Simulation summary

When the surface reaction CH3C(O)O_ads → CH2C(O)O_ads + H_ads on single-crystal Pt(111) is calculated with rev-vdW-DF2 (remark: not checked against measurements), the surface reaction energy ΔE, each adsorbate in its own cell is 0.61 eV.
When Li on Ga's site in alpha-Ga2O3 (R-3c) is calculated with r²SCAN with HSE06 band edges (remark: the carriers may be the host's own; a charge may not be stable; a further charge may be stable), the most positive thermodynamically stable charge state is 2 e.
When an interstitial S atom (S_i) in A-La2O3 (in the lowest form on its migration path) is calculated with DFT-r2SCAN (remark: a rival form or path lies close; not checked against measurements), the lowest diagonal component of the elastic dipole tensor in its principal axes, for charge state +2 and a Fermi level at the valence band edge (positive if it swells the crystal) is 8.0 eV, the middle eigenvalue of the elastic dipole tensor, charge state +2, E_F at the valence band maximum (positive for lattice expansion) is 12.1 eV and the largest principal elastic dipole component, q = +2, Fermi level referenced to and set at the VBM (positive sign for lattice dilation) is 21.0 eV.
When Al(CH3)3* on Al3Ta(110) (Al-terminated) with 8.6 C per nm² pre-adsorbed (1.4 nm² cell) is calculated with rev-vdW-DF2 (remark: the surface itself rearranges; the layer rearranges into a lower form than its reference; an adsorbed state may be short-lived; it may split as it lands; the layer has a lower arrangement that the search missed; may include a further rebuilding of the surface), the shortest Al_ads–Al_surf distance is 2.65 Å, the d_min(C–Al), adsorbate C to surface Al is 2.08 Å and the maximum Al–C bond distance in the adsorbate is 2.26 Å.
When the reaction C2H5* → C2H4* + H* on Mo/Si-terminated tetragonal MoSi2(110) is calculated with r²SCAN+rVV10//rev-vdW-DF2 (remark: the same calculation in rev-vdW-DF2 missed its lab check), the forward barrier E_a,fwd, referenced to the adsorbed reactant is 0.62 eV.
We ran RPBE//rev-vdW-DF2 on the surface reaction cyclo[C(CH3)(SiI)CHCHCHCH](ads) → cyclo[C(CH3)(Si)CHCHCHCH](ads) + I(ads) on ScSi(010) with Sc/Si termination (cell with c < a < b) (remark: the top lies below the separated reactants or products) and found that its forward barrier E_a,fwd, referenced to the adsorbed reactant is -0.02 eV.
When an interstitial Co atom (Co_i) in IrO2 (P4_2/mnm, no. 136) is calculated with RPBE on r²SCAN geometries (remark: not checked against measurements), the heat of solution of Co from bulk cobalt is 2.61 eV.
When a free-standing wire, 0.75 nm across and running along [100], of Al3Os2 (I4/mmm, no. 139) (10 atoms per repeat, as Al6Os4) is calculated with RPBE on rescaled r²SCAN geometries (remark: not checked against measurements), the E − E_bulk per atom at 0 K is 1.021 eV atom⁻¹ and the surface excess energy based on nominal area at 0 K is 2.19 J/m².
When a regular As–As bond with a single additional Cl atom, near the Al2O3/As-terminated In0.5Ga0.5As(001) interface (1.2 Å into the In0.5Ga0.5As from interface 1, the upper As-terminated (001) face of In0.5Ga0.5As against Al2O3) is calculated with DFT-HSE06 (remark: one site in one model; includes a wider rearrangement of the stack; not checked against measurements), the dissociation energy for release of a free Cl atom, defect charge q = +2 in both initial and final states is 2.36 eV and the dissociation energy for release of a free Cl atom, defect charge q = +1 in both initial and final states is 2.43 eV.
When the recoil ejection of Mo from the surface of clean (211)-oriented molybdenum surface (kick along the outward normal to the Mo atom, which has 12 Mo-Mo bonds to the surface and lies 1.05 Å below the highest atom, 0.97 nm² cell at 0 K) is calculated with DFT-r2SCAN, the mean length of its Mo-Mo bonds to the surface before the kick is 2.87 Å, the q_Bader of the kicked Mo (before the kick) is 0.05 e and the average net atomic charge (Bader) per Mo atom bonded to it before the recoil is applied is -0.01 e.
When the reaction La* + 3 F* + CF3COOH(g) → La vacancy + LaF2(CF3COO)(g) + HF(g) at a top La atom (originally bonded to 9 F) on LaF3(0001) (1.33 nm² cell) is calculated with RPBE//r²SCAN+rVV10 (remark: r2SCAN+rVV10 missed its lab check on which materials etch), the total reaction energy per atom removed is 2.94 eV.
We ran r²SCAN-D4//rev-vdW-DF2 on solid Hf2(C6H15NSi)2(NMe2)4 (C6H15NSi has SMILES CC(C)(C)[Si](C)(C)[N-2]) (molecular crystal, space group P21/c, 2 formula units per primitive cell) (remark: the same calculation in rev-vdW-DF2 missed its lab check on differences between like compounds; melting and decomposition are ignored; this method overstates metal-organics' vapor pressures, on average over tenfold) and found that its log10 VP (Pa, 25 °C) is -3.0, its log10 VP (Pa, 125 °C) is 2.8, its log10 VP (Pa, 175 °C) is 4.7, its log10 VP (Pa, 225 °C) is 6.3 and its T_subl at p_sat = 1 Torr is 383 K.
When Sb at the P position (Sb_P) in ordered In0.5Al0.5P (P-4m2, no. 115) is calculated with DD-RSH-CAM, the nearest-neighbor Sb-Al distance (charge state +1) is 2.62 Å, the displacement of Sb from the lattice site in charge state +1 is 0.07 Å, the nearest-neighbor Sb-Al distance (charge state 0) is 2.60 Å and the displacement of Sb from the lattice site in charge state 0 is 0.00 Å.
We ran DFT-HSE06 on Al on Si's site next to O on N's site in beta-Si3N4 (P63/m) (in its lowest form at each charge) (remark: not checked against measurements) and found that its algebraically smallest eigenvalue of P_ij, the elastic dipole tensor, in the 0 charge state (positive if the crystal expands) is 1.8 eV, its intermediate eigenvalue of the elastic dipole tensor in charge state 0 (positive for lattice expansion) is 4.7 eV and its largest principal value of the elastic dipole tensor in charge state 0 (positive for lattice expansion) is 6.5 eV.
When a C atom (in C12H29N3Ta; bonded to N and 3 C) of the adsorbed product of the step O-H* + Ta(NtBu)(NEt2)3 → O-Ta(NtBu)(NEt2)2* + HNEt2 on hydroxylated α-Al2O3(0001), with 15.3 bridging OH per nm² (coverage 0.73 per nm²) is calculated with PBEsol ΔSCF on r²SCAN+rVV10 geometries (remark: its lab check passed, but had no case like this; the product may have lower forms), the C 1s binding energy (referenced to the vacuum level of the adsorbate-free surface, calibrated to one measured line) is 289.86 eV.
When Zr on Rh's site at the top of the slip by 1/6[11-2] on (111) in Rh (Fm-3m) is calculated with PBEsol on r²SCAN geometries (remark: not checked against measurements), the ΔE_seg at the r2SCAN-preferred site near the fault (not the lowest-energy site in the present method), negative if bound is -0.146 eV.
We ran LAK on r²SCAN geometries on a Zn atom (bonded to 4 O; 2.81 Å from the defect) at an O vacancy (charge +2; the missing O was bonded to 1 Ga and 2 Zn; nearest metals Zn at 2.0 Å, Zn at 2.7 Å, Ga at 2.7 Å, Zn at 2.8 Å and Zn at 3.0 Å) in amorphous gallium-zinc oxide (1:5 Ga:Zn) (remark: such values missed their lab check; a learned potential made the glass; includes a lasting rearrangement of the glass) and found that its C_Q (e²qQ/h) of ⁶⁷Zn is -23.0 MHz.
We ran DFT-r2SCAN on an In atom (bonded to 5 O; 2.47 Å from the defect) at interstitial H (charge -1; as a hydroxyl; nearest metals In at 2.3 Å, Zn at 2.4 Å, In at 2.5 Å, In at 2.7 Å and In at 2.9 Å) in amorphous InGaZnO_x (In/Ga/Zn molar ratio 10/1/1) (remark: such values missed their lab check, which had only other elements; a learned potential made the glass; it may ionize in a larger cell; metals trap two of the electrons, and in HSE06 such forms are almost never as stable as charge +1; includes a lasting rearrangement of the glass) and found that its C_Q (e²qQ/h) of ¹¹⁵In is -68 MHz and its EFG asymmetry parameter η is 0.42.
When cobalt (0001) surface, bare before adsorption, with 1.6 × 10¹⁴ Cl atoms/cm² adsorbed (0.63 nm² cell) is calculated with r²SCAN+rVV10, the mean Bader charge (added Cl bonded to 3 Co, in an hcp hollow) is -0.56 e and the mean Cl-Co bond length (added Cl bonded to 3 Co, in an hcp hollow) is 2.337 Å.
When H3O⁺-assisted Si–O bond scission by HF in the zirconium silicate cluster SiF3-OZr(OH)3 in water (3 further explicit waters, etchant at 1 mol/L, its parts already together, associative path) is calculated with ωB97M-V/SMD//B3LYP-D4 (remark: this method missed its lab check; the change with temperature is unreliable; the metal has fewer neighbors than in many solids, so may react far more easily than its film; the metal may hold too few waters; forms with a further bridge, which can be much lower, were left out), the Gibbs free energy barrier at 80 °C (largest rise from the reactants or any preceding minimum) is 37.1 kJ/mol and the base-10 logarithm of the per-bond Eyring rate in s⁻¹ at 80 °C and a pre-associated etchant concentration of 1 mol L⁻¹ is 7.4.
When a wurtzite AlN(0001) thin-film capacitor with its top and bottom Al(111) electrodes shorted together (8 cation planes thick, fcc Al strained to fit the film, abrupt single-domain model, polarized from bottom to top, with one N vacancy in the outermost layer at the top interface, one per 58 Å², neutral cell) is calculated with RPBE on r²SCAN+rVV10 geometries (remark: not checked against measurements; an electrode reconstructed), the vacancy creation energy referred to N2 at 0 K, with no correction is 3.36 eV.
When Co(iPr-dad) adsorbed on Co/Si-terminated CoSi(100) precovered with 15.4 Si per nm² (1.56 nm² cell, iPr-dad: 1,4-diisopropyl-1,4-diazabutadiene) is calculated with rev-vdW-DF2 (remark: this method missed its lab check on clean surfaces; the surface itself rearranges; the layer rearranges into a higher form than its reference, and a lower one may exist; the layer is metastable), the ΔE_f [Co(s), CH4(g), NH3(g), H2(g) reference] is 5.10 eV and the change in E_ads with respect to the pristine surface (positive = less strongly bound) is -0.74 eV.
When a Zn atom (bonded to 4 O; 3.30 Å from the defect) at an O vacancy with one H 4.3 Å away (charge -1; as H on metal; the missing O was bonded to 2 In and 2 Zn; the metals nearest to the vacant site are In at 1.7 Å, Zn at 1.9 Å, Zn at 2.0 Å, Zn at 2.6 Å and Zn at 3.3 Å) in amorphous In-Ga-Zn oxide (In:Ga:Zn = 1:1:2) is calculated with HSE06 on r²SCAN geometries (remark: such values missed their lab check; a learned potential made the glass; it may ionize in a larger cell; metals trap two of the electrons, and in HSE06 such forms are almost never as stable as charge +1; includes a lasting rearrangement of the glass), the C_Q (e²qQ/h) of ⁶⁷Zn is -9.3 MHz.
When the reaction F* + SiF3* → SiF4 (ligand's removal by a reducing agent's fragment; following SiF4 → SiF3* + F*; the grafted Si is bonded to three Ta of the surface) on bare Ta(110) facet (1.23 nm² cell) is calculated with rev-vdW-DF2//r²SCAN+rVV10 (remark: not checked against measurements; its electronic state is in doubt; other bonds change too), the reverse barrier height with respect to the products in their adsorbed state is 0.85 eV.
When interstitial Ti in Al4Sb3As (P-43m) (an ordered alloy, in the growth that favours it most, with chemical potentials relative to the elements of -1.17 eV for Ti) is calculated with r²SCAN+rVV10 with HSE06 band edges (remark: a lower state may be missing; not checked against measurements), the energy of formation for net charge +2 with the electron chemical potential at the VBM is 0.60 eV, the energy of formation for net charge +1 with the electron chemical potential at the VBM is 0.97 eV and the formation energy with the Fermi level at midgap is 1.69 eV.
When the Mg–Zr complex (Mg_Sc–Zr_Sc) in cubic Sc2O3 (in its lowest form at each charge) is calculated with DFT-r2SCAN (remark: the pair may not be bound; not checked against measurements), the relaxation volume in charge state -2 with the Fermi level at the valence band maximum is 5.5 Å3, the relaxation volume in charge state -2 with the Fermi level at the conduction band minimum is 2.8 Å3, the (dE_f/dε_∥)_min over orientations, (001) biaxial strain, tension positive, q = -2, E_F = E_VBM is -71 meV/%, the largest (most positive) strain derivative of the formation energy among defect orientations, (001) biaxial tension, charge state -2, Fermi level at the valence band maximum is -66 meV/%, the strain derivative of the defect formation energy for uniaxial stress along [110] (tensile strain positive), charge state -2, E_F at the VBM, minimum over defect orientations is -42 meV/% and the strain coefficient of the formation energy (tension positive) for uniaxial loading along [110] with free lateral relaxation, most positive over orientations, charge -2, Fermi level at E_V is -9 meV/%.
We ran DD-r²SCAN on Ir at the Al position (Ir_Al) in AlN (net spin 2 μB at charge 0 and 3 μB at charge -1) (remark: such values missed their lab check) and found that its vertical emission energy for radiative electron capture at charge state 0 is 2.07 eV, its E_abs for electron photoemission to the conduction band from q = -1 (vertical) is 4.03 eV, its vertical photoluminescence energy for hole capture at charge -1 is 2.62 eV and its vertical optical transition energy for hole ionization at q = 0 is 4.58 eV.
We ran DD-RSH-CAM on an interstitial C atom (C_i) in ordered Mg0.125Zn0.875Se (F-43m, no. 216) (an ordered alloy) (remark: a lower state may be missing; this method missed its lab check) and found that its (0/−) acceptor level above the valence band is 2.46 eV, its (0/−) acceptor level below the conduction band is 0.74 eV, its (−/2−) double acceptor level above the valence band is 2.87 eV and its (−/2−) double acceptor level below the conduction band is 0.33 eV.
We ran HSE06 on r²SCAN geometries on an O atom (bonded to 3 Ga; 2.43 Å from the defect) at interstitial H (charge +1; as a hydroxyl; nearest metals Ga at 2.5 Å, In at 2.7 Å, In at 3.0 Å, Zn at 3.0 Å and Ga at 3.1 Å) in amorphous InGaZnO_x (In/Ga/Zn molar ratio 1/2/1) (remark: such values missed their lab check; a learned potential made the glass) and found that its nuclear quadrupole coupling constant C_Q of ¹⁷O is 4.13 MHz.
We ran DFT-r2SCAN on an O atom (bonded to 2 In and 1 Ga; 2.91 Å from the defect) at interstitial H (charge -1; as H on metal; nearest metals Ga at 1.5 Å, Ga at 2.6 Å, Ga at 2.6 Å, In at 2.9 Å and Zn at 3.2 Å) in amorphous InGaZnO_x (In/Ga/Zn molar ratio 1/4/1) (remark: such values missed their lab check; a learned potential made the glass; usually not the lowest form at this charge; includes a lasting rearrangement of the glass) and found that its nuclear quadrupole coupling constant C_Q of ¹⁷O is 5.45 MHz and its EFG asymmetry parameter η is 0.47.
We ran ωB97M-V/SMD//B3LYP-D4 on the Si-Si bond of SiH2-Si on an edge of an H-terminated ten-atom silicon cluster (a (100) surface model), oxidized by H2O2 in the presence of NH3 in water (3 further explicit waters, etchant at 1 mol/L, its parts already together, multistep oxidation) (remark: this method missed its lab check) and found that its G(reactant complex) − G(separated reactants) at 25 °C is 25.3 kJ/mol, its Gibbs free energy of the first transition state (Si-O bond formation) relative to the separated reactants at 25 °C is 58.6 kJ/mol, its free energy of the adduct intermediate relative to the isolated reactants at 25 °C is 45.9 kJ/mol, its Gibbs free energy change from the separate reactants to transition state 2 (Si–O bond formation, Si–Si and O–O bond rupture, H transfer) at 25 °C is 82.9 kJ/mol and its ΔG_PC relative to isolated reactants (T = 25 °C) is -430.3 kJ/mol.
We ran PBE0-D3(BJ)//ωB97X-D3(BJ) on the gas-phase protolysis Hf(N(CH3)2)3Cp + CH3OH → Hf(N(CH3)2)2(CH3O)Cp + HN(CH3)2 (remark: the same calculation in ωB97M-V missed its lab check on transition metals' reaction enthalpies) and found that its 298 K reaction enthalpy is -69.4 kJ/mol.